First-principles data

* BN (space group F-43m), interstitial Mn: DFT-r2SCAN d_NN(Mn–B) at q = +2 1.81 Å, d_NN(Mn–B) at q = +1 1.78 Å, d_NN(Mn–B) at q = 0 1.78 Å, d_NN(Mn–B) at q = -1 1.81 Å